Q: What does r²SCAN give for an O atom (bonded to 2 In, 1 Ga and 1 Zn; 3.49 Å from the defect) at an O vacancy (charge +2; the missing O was bonded to 3 In and 1 Zn; nearest metals In at 2.3 Å, In at 2.4 Å, In at 2.4 Å, Zn at 2.7 Å and Ga at 3.6 Å) in amorphous In-Ga-Zn-O (In:Ga:Zn = 4:1:1) (remark: not checked against measurements; a learned potential made the glass; includes a lasting rearrangement of the glass; without the cell's charged background, about 0.2 eV higher per unit of positive charge; with the core hole its sign may differ)?
A: The O 1s binding energy shift without final-state effects, relative to the O average in the defect-free film is 0.48 eV and the defect-induced initial-state shift in the O 1s binding energy of the same atom is 0.12 eV.

Task: estimate the r²SCAN result for an O atom (bonded to 2 Ga and 1 Zn; 1.76 Å from the defect) at interstitial H (charge -1; as a hydroxyl; nearest metals Ga at 2.4 Å, Ga at 2.5 Å, Zn at 2.5 Å, Ga at 2.7 Å and Ga at 2.9 Å) in amorphous Ga-Zn oxide (Ga:Zn = 1:1) (remark: not checked against measurements; a learned potential made the glass; metals trap two of the electrons, and in HSE06 such forms are almost never as stable as charge +1; includes a lasting rearrangement of the glass; without the cell's charged background, about 0.2 eV higher per unit of positive charge; with the core hole its sign may differ).
Answer: O 1s binding energy shift without final-state effects, relative to the O average in the defect-free film 0.21 eV and defect-induced initial-state shift in the O 1s binding energy of the same atom 0.21 eV

Q: What does r²SCAN give for an O atom (bonded to 2 In, 1 Ga and 1 Zn; 2.94 Å from the defect) at an O vacancy (charge 0; the missing O was bonded to 1 Ga and 3 Zn; nearest metals Zn at 1.5 Å, Zn at 1.6 Å, Zn at 1.6 Å, Ga at 2.7 Å and In at 3.5 Å) in amorphous In-Ga-Zn-O (In:Ga:Zn = 1:2:1) (remark: not checked against measurements; a learned potential made the glass; with the core hole its sign may differ)?
A: The O 1s binding energy shift without final-state effects, relative to the O average in the defect-free film is -0.36 eV and the defect-induced initial-state shift in the O 1s binding energy of the same atom is -0.09 eV.

Task: estimate the r²SCAN result for an O atom (bonded to 1 In and 2 Ga; 3.90 Å from the defect) at an O vacancy holding one H (charge -1; as H on metal; the missing O was bonded to 1 In and 3 Zn; nearest metals In at 1.6 Å, In at 1.8 Å, Zn at 2.0 Å, Zn at 3.6 Å and In at 3.9 Å) in amorphous InGaZnO4 cooled from the melt at 270 K/ps (remark: not checked against measurements; a learned potential made the glass; metals trap two of the electrons, and in HSE06 such forms are almost never as stable as charge +1; includes a lasting rearrangement of the glass; without the cell's charged background, about 0.2 eV higher per unit of positive charge; with the core hole its sign may differ).
Answer: O 1s binding energy shift without final-state effects, relative to the O average in the defect-free film 0.31 eV and defect-induced initial-state shift in the O 1s binding energy of the same atom 0.16 eV

Q: What does r²SCAN give for an O atom (bonded to 1 In and 3 Zn; 2.76 Å from the defect) at interstitial H (charge -1; as H on metal; nearest metals Zn at 1.6 Å, Zn at 1.8 Å, In at 2.9 Å, Zn at 3.0 Å and In at 3.3 Å) in amorphous In-Ga-Zn-O (In:Ga:Zn = 1:1:4) (remark: not checked against measurements; a learned potential made the glass; usually not the lowest form at this charge; without the cell's charged background, about 0.2 eV higher per unit of positive charge; with the core hole its sign may differ)?
A: The O 1s binding energy shift without final-state effects, relative to the O average in the defect-free film is 0.18 eV and the defect-induced initial-state shift in the O 1s binding energy of the same atom is -0.10 eV.

Task: estimate the r²SCAN result for an O atom (bonded to 3 In and 1 Zn; 2.67 Å from the defect) at an O vacancy holding one H (charge +1; as H on metal; the missing O was bonded to 3 In and 1 Ga; nearest metals In at 1.9 Å, In at 2.2 Å, In at 2.6 Å, Ga at 2.7 Å and In at 3.8 Å) in amorphous In-Ga-Zn oxide (In:Ga:Zn = 3:2:1) (remark: not checked against measurements; a learned potential made the glass; without the cell's charged background, about 0.2 eV higher per unit of positive charge; with the core hole its sign may differ).
Answer: O 1s binding energy shift without final-state effects, relative to the O average in the defect-free film -0.09 eV and defect-induced initial-state shift in the O 1s binding energy of the same atom -0.04 eV

Q: What does r²SCAN give for an O atom (bonded to 3 In and 1 Zn; 3.30 Å from the defect) at an O vacancy holding two H (charge +2; as one H on metal and a hydroxyl; the missing O was bonded to 2 In and 2 Zn; nearest metals Zn at 1.9 Å, In at 2.0 Å, In at 2.3 Å, Zn at 3.0 Å and Zn at 3.5 Å) in amorphous indium-zinc oxide (1:2 In:Zn) (remark: not checked against measurements; a learned potential made the glass; without the cell's charged background, about 0.2 eV higher per unit of positive charge; with the core hole its sign may differ)?
A: The O 1s binding energy shift without final-state effects, relative to the O average in the defect-free film is 0.21 eV and the defect-induced initial-state shift in the O 1s binding energy of the same atom is 0.22 eV.

Task: estimate the r²SCAN result for an O atom (bonded to 1 In, 1 Ga and 1 Zn; 3.91 Å from the defect) at an O vacancy (charge 0; the missing O was bonded to 2 In and 1 Ga; nearest metals Ga at 1.5 Å, In at 1.8 Å, Zn at 3.2 Å, In at 3.3 Å and Zn at 3.4 Å) in amorphous In-Ga-Zn-O (In:Ga:Zn = 5:1:6) (remark: not checked against measurements; a learned potential made the glass; includes a lasting rearrangement of the glass; with the core hole its sign may differ).
Answer: O 1s binding energy shift without final-state effects, relative to the O average in the defect-free film -0.21 eV and defect-induced initial-state shift in the O 1s binding energy of the same atom -0.13 eV

Task: estimate the r²SCAN result for an O atom (neighbours Ga at 1.79 Å (which has 4 O), Ga at 1.81 Å (5 O); 2.86 Å from the defect) at an O vacancy holding one H (charge -1; as H on metal; the missing O was bonded to 3 Ga; nearest metals Ga at 1.5 Å, Ga at 1.7 Å, Ga at 2.1 Å, Ga at 3.2 Å and Ga at 3.4 Å) in amorphous gallium-zinc oxide (5:1 Ga:Zn) (remark: not checked against measurements; a learned potential made the glass; metals trap two of the electrons, and in HSE06 such forms are almost never as stable as charge +1; without the cell's charged background, about 0.2 eV higher per unit of positive charge; with the core hole its sign may differ).
Answer: O 1s binding energy shift without final-state effects, relative to the O average in the defect-free film -1.01 eV and defect-induced initial-state shift in the O 1s binding energy of the same atom -1.04 eV

Task: estimate the r²SCAN result for an O atom (bonded to 2 In and 1 Ga; 2.53 Å from the defect) at an O vacancy (charge 0; the missing O was bonded to 2 In and 1 Ga; nearest metals Ga at 1.5 Å, In at 1.7 Å, In at 2.7 Å, Ga at 3.1 Å and Ga at 3.2 Å) in amorphous indium-gallium oxide (1:1 In:Ga) (remark: not checked against measurements; a learned potential made the glass; with the core hole its sign may differ).
Answer: O 1s binding energy shift without final-state effects, relative to the O average in the defect-free film -0.03 eV and defect-induced initial-state shift in the O 1s binding energy of the same atom 0.14 eV

Q: What does r²SCAN give for an O atom (neighbours Zn at 2.02 Å (which has 3 O), Zn at 2.10 Å (4 O), Zn at 2.11 Å (5 O), In at 2.17 Å (5 O); 2.53 Å from the defect) at an O vacancy holding two H (charge 0; as two H on metals; the missing O was bonded to 1 In and 3 Zn; nearest metals Zn at 2.1 Å, Zn at 2.1 Å, Zn at 2.3 Å, In at 2.3 Å and Zn at 3.2 Å) in amorphous indium-zinc oxide (1:3 In:Zn) (remark: not checked against measurements; a learned potential made the glass; with the core hole its sign may differ)?
A: The O 1s binding energy shift without final-state effects, relative to the O average in the defect-free film is -0.21 eV and the defect-induced initial-state shift in the O 1s binding energy of the same atom is 0.32 eV.

Q: What does r²SCAN give for an O atom (bonded to 2 Ga and 2 Zn; to 2 Ga and 1 Zn without the defect; 2.89 Å from the defect) at an O vacancy (charge +2; the missing O was bonded to 2 In and 2 Zn; nearest metals Zn at 1.7 Å, In at 2.6 Å, Ga at 3.0 Å, Zn at 3.1 Å and Zn at 3.2 Å) in amorphous In-Ga-Zn oxide (In:Ga:Zn = 1:1:2) (remark: not checked against measurements; a learned potential made the glass; includes a lasting rearrangement of the glass; without the cell's charged background, about 0.2 eV higher per unit of positive charge; with the core hole its sign may differ)?
A: The O 1s binding energy shift without final-state effects, relative to the O average in the defect-free film is 0.64 eV and the defect-induced initial-state shift in the O 1s binding energy of the same atom is 0.66 eV.